a dielectric-dependent hybrid with spin–orbit coupling run on β-Al0.75In0.5Ga0.75O3–β-Al0.25In0.25Ga1.5O3 heterointerface on a (001) β-Ga2O3 substrate finished: conduction band lineup (β-Al0.25In0.25Ga1.5O3 measured from β-Al0.75In0.5Ga0.75O3) = -0.060 eV, calculated band gap Eg of β-Al0.75In0.5Ga0.75O3 = 4.990 eV, calculated band gap Eg of β-Al0.25In0.25Ga1.5O3 = 5.036 eV
HSE06 with spin–orbit coupling run on Hg0.0625Zn0.0625Mg0.875Te/CdTe on CdTe(001) finished: conduction band lineup (CdTe measured from Hg0.0625Zn0.0625Mg0.875Te) = -0.740 eV, valence band lineup (Hg0.0625Zn0.0625Mg0.875Te measured from CdTe) = -0.502 eV, calculated band gap Eg of Hg0.0625Zn0.0625Mg0.875Te = 2.508 eV, calculated band gap Eg of CdTe = 1.266 eV
HSE06 with spin–orbit coupling run on Al0.1875Ga0.8125As0.3125P0.125Sb0.5625–InP heterointerface on a (001) InP substrate finished: conduction band lineup (InP measured from Al0.1875Ga0.8125As0.3125P0.125Sb0.5625) = -0.415 eV, valence band lineup (Al0.1875Ga0.8125As0.3125P0.125Sb0.5625 measured from InP) = 0.751 eV, calculated band gap Eg of Al0.1875Ga0.8125As0.3125P0.125Sb0.5625 = 1.048 eV, calculated band gap Eg of InP = 1.384 eV
HSE06 with spin–orbit coupling run on GaAs0.125P0.875–AlAs0.125P0.875 heterointerface on a (001) AlP substrate finished: conduction band lineup (AlAs0.125P0.875 measured from GaAs0.125P0.875) = -0.601 eV, valence band lineup (GaAs0.125P0.875 measured from AlAs0.125P0.875) = 0.580 eV, calculated band gap Eg of GaAs0.125P0.875 = 2.147 eV, calculated band gap Eg of AlAs0.125P0.875 = 2.126 eV
HSE06 with spin–orbit coupling run on In0.625Al0.375P–In0.625Ga0.375P heterointerface on a (110) GaAs substrate finished: conduction band lineup (In0.625Ga0.375P measured from In0.625Al0.375P) = -0.123 eV, valence band lineup (In0.625Al0.375P measured from In0.625Ga0.375P) = -0.194 eV, calculated band gap Eg of In0.625Al0.375P = 2.078 eV, calculated band gap Eg of In0.625Ga0.375P = 1.761 eV
HSE06 with spin–orbit coupling run on Zn0.5625Cd0.4375S0.375Se0.625/Hg0.4375Zn0.5625S0.3125Se0.625Te0.0625 on InP(110) finished: conduction band lineup (Hg0.4375Zn0.5625S0.3125Se0.625Te0.0625 measured from Zn0.5625Cd0.4375S0.375Se0.625) = -0.487 eV, valence band lineup (Zn0.5625Cd0.4375S0.375Se0.625 measured from Hg0.4375Zn0.5625S0.3125Se0.625Te0.0625) = -0.391 eV, calculated band gap Eg of Zn0.5625Cd0.4375S0.375Se0.625 = 1.833 eV, calculated band gap Eg of Hg0.4375Zn0.5625S0.3125Se0.625Te0.0625 = 0.955 eV
HSE06 with spin–orbit coupling run on In0.25Al0.75As0.375Sb0.625–In0.4375Ga0.5625As0.8125Sb0.1875 heterointerface on a (001) InP0.9375Sb0.0625 substrate finished: conduction band lineup (In0.4375Ga0.5625As0.8125Sb0.1875 measured from In0.25Al0.75As0.375Sb0.625) = -0.965 eV, valence band lineup (In0.25Al0.75As0.375Sb0.625 measured from In0.4375Ga0.5625As0.8125Sb0.1875) = 0.088 eV, calculated band gap Eg of In0.25Al0.75As0.375Sb0.625 = 1.364 eV, calculated band gap Eg of In0.4375Ga0.5625As0.8125Sb0.1875 = 0.487 eV
HSE06 with spin–orbit coupling run on InP–In0.875Al0.125As0.375P0.625 heterointerface on a (001) InP substrate finished: conduction band lineup (In0.875Al0.125As0.375P0.625 measured from InP) = -0.012 eV, valence band lineup (InP measured from In0.875Al0.125As0.375P0.625) = -0.151 eV, calculated band gap Eg of InP = 1.384 eV, calculated band gap Eg of In0.875Al0.125As0.375P0.625 = 1.221 eV